Mg3 Se2 Te2 Zn1 (space group Amm2) was studied in PBEsol, where its Debye temperature from elastic constants equals 211.2 K.
Ca2 Cu4 Se1 Te3 (space group Cm) (under 6 GPa) was studied in HSE06, where its unit-cell parameter a equals 15.76 Å, its length of lattice vector b equals 4.201 Å, its unit-cell parameter c equals 7.268 Å, its D_calc equals 6.252 g cm⁻³, its ⟨d_NN⟩ equals 2.587 Å and its min. Cu–1NN distance equals 2.447 Å.
Al3 In1 N3 Sb1 (space group Pm) (using the InAl3N3As cell parameters) was studied in PBEsol (remark: without LO-TO splitting), where its highest optical phonon frequency at Γ equals 759 1/cm.
C1 Ge3 Si6 (space group Cm) (uniaxial strain ∥ [001]: +3%) was studied in r2SCAN, where its d_max from C to its first coordination shell equals 2.173 Å and its mean lateral strain ε_lat equals -0.456 %.
Au4 Fr4 S1 Se3 (space group Imm2) was studied in PBEsol (remark: without LO-TO splitting), where its highest optical phonon frequency at Γ equals 327 1/cm.
Ca1 Cs1 F4 Tl1 (space group I4mm) was studied in r2SCAN, where its calculated minimum direct energy gap equals 4.920 eV.
Within SevenNet-0 (machine-learned potential), Al1 Cd1 N3 Si1 (space group P2_1) (+1.5% biaxial strain parallel to (100)) is found to have an energy relative to the unstrained structure of 5.309 meV/atom and a mean in-plane stress σ_∥ (positive = tensile) of 4.863 GPa.
Within GAM, Pt2 Ta1 (space group I4/mmm) is found to have a (ρλ)_ab of 13.88 10⁻¹⁶ Ω m² and a ρλ figure of merit for c-axis transport of 17.12 10⁻¹⁶ Ω m².
Se7 Sn3 Te1 Zr1 (space group Pm) was studied in rev-vdW-DF2 (remark: doubtful: it includes the strain energy of another functional's geometry), where its energy relative to the composition-weighted average of ZrSn3Se8 and ZrSn3Te8 in their P2/m forms equals 6.105 meV/atom.
Co1 Ga1 S1 (space group Pmn2_1) (using the IrGaS cell parameters) was studied in r2SCAN, where its ⟨d_NN⟩ equals 2.287 Å and its average distance from the Co site to its 8 nearest neighbors equals 2.552 Å.
Within PBEsol, CaIn2PbI5Br (space group P1) is found to have a one-third of the trace of the high-frequency dielectric tensor of 5.317 and a directionally averaged long-wavelength refractive index of 2.306.
Within LDA, Mg2 Se1 Te1 (space group P4/mmm) (remark: doubtful: it includes the strain energy of another functional's geometry) is found to have an energy relative to the P3m1 phase of 7.45 meV/atom.
Within HSE06, Al3 Pt2 Ru1 (space group P4/mmm) is found to have a calculated band-gap energy of 0.00 eV.
Within PBEsol, MgZn5S4Se2 (space group P3m1) (remark: without LO-TO splitting) is found to have a highest optical phonon frequency at Γ of 387 1/cm.
Na1 S1 Tl1 (space group P3m1) was studied in N12, where its reciprocal of the direction-averaged inverse hole effective mass equals 0.822 mₑ, its polycrystalline shear modulus in the Voigt-Reuss-Hill approximation equals 6.73 GPa, its polycrystalline Young's modulus (Hill) equals 17.04 GPa, its elastic tensor component C11 equals 27.74 GPa and its elastic tensor component C12 equals 8.09 GPa.
Ag4 In2 Sc5 Ti1 (space group I4/mmm) was studied in PBEsol, where its electronic DOS in a window of about ±0.4 eV centered on the Fermi energy equals 0.943 states/eV per atom, its spin polarisation in the vicinity of the Fermi level equals 12.68 %, its polycrystalline shear modulus in the Voigt-Reuss-Hill approximation equals 30.77 GPa, its polycrystalline Young's modulus (Hill) equals 82.71 GPa, its maximum zone-centre vibrational frequency of the computational cell equals 232.3 1/cm and its largest atomic spin magnetic moment equals 1.109 μB.
F6 Fe2 Sr1 (space group P-31m) was studied in PBEsol, where its calculated band-gap energy equals 0.00 eV.
Within PBEsol, Ag1 Cd2 Sc1 (space group Fm-3m) (-0.8% biaxial strain parallel to (111)) is found to have an electronic DOS in a window of about ±0.2 eV centered on the Fermi energy of 0.426 states/eV per atom, a mean Fermi velocity ⟨v_F⟩ of 5.718 10⁵ m/s, an energy relative to the unstrained structure of 1.440 meV/atom and a mean in-plane stress σ_∥ (positive = tensile) of -1.563 GPa.
Within PBEsol, Ir3 Ni1 Pd2 Sc6 (space group Cmmm) is found to have a cell volume per atom of 16.5 Å3/atom.
La2 N3 Zr1 (space group P-3m1) was studied in r2SCAN, where its ρλ figure of merit for c-axis transport equals 17.63 10⁻¹⁶ Ω m².
Within PBEsol, Mo1 Nb1 Si4 (space group C2/m) (under 6 GPa) is found to have a cell volume per atom of 13.5 Å3/atom.
P1 Sb1 Zn1 (space group P1) was studied in r²SCAN+SOC, where its cell volume per atom equals 23.0 Å3/atom.
Cd5 S1 Te4 (space group R3m) (+1.6% [1-100] uniaxial strain, lateral dimensions fixed) was studied in HSE06, where its minimum optical phonon frequency ω_min at the Γ point (imaginary modes negative) equals 22.91 1/cm.
Be3 Hg1 Te6 Zn2 (space group P3m1) was studied in HSE06, where its calculated minimum direct energy gap equals 1.684 eV.
Cu2CdTiS2Se2 (space group Fmm2) was studied in SevenNet-l3i5 (machine-learned potential), where its minimum optical phonon frequency ω_min at the Γ point (imaginary modes negative) equals 45.44 1/cm.
Ag2 Co1 Sn1 Te4 (space group I-42m) was studied in SevenNet-l3i5 (machine-learned potential) (remark: not the ground state), where its cell volume per atom equals 31.4 Å3/atom.
K3 Rb3 S1 Se3 Te2 (space group R3) was studied in PET-OMat-S (machine-learned potential), where its cell volume per atom equals 40.6 Å3/atom.
Within rVV10, Ga1 In5 S3 Se3 (space group P3m1) (+0.75% biaxial strain parallel to (0001)) is found to have a cell volume per atom of 28.3 Å3/atom.
Within MACE-MPA-0 (machine-learned potential), NaIBr2 (space group P63/mmc) is found to have a polycrystalline shear modulus in the Voigt-Reuss-Hill approximation of 3.81 GPa, a polycrystalline Young's modulus (Hill) of 10.11 GPa, an elastic tensor component C11 of 10.04 GPa, an elastic tensor component C12 of 4.24 GPa, an elastic tensor component C13 of 10.17 GPa and an elastic tensor component C33 of 43.14 GPa.
Within PBEsol, Cl1 H1 Rb2 (space group P4/mmm) is found to have a transverse acoustic velocity v_T in polycrystalline form of 1.781 km s⁻¹ and a Debye temperature from elastic constants of 185.4 K.
Within PBEsol, Ge5STe4 (space group R-3m) (remark: without LO-TO splitting) is found to have a highest optical phonon frequency at Γ of 205 1/cm.
Within PBEsol, Na6 O2 S1 (space group P-31m) is found to have a polycrystalline shear modulus in the Voigt-Reuss-Hill approximation of 14.82 GPa, a polycrystalline Young's modulus (Hill) of 37.87 GPa, an elastic tensor component C11 of 54.29 GPa, an elastic tensor component C12 of 22.05 GPa, an elastic tensor component C13 of 20.79 GPa and an elastic tensor component C33 of 30.98 GPa.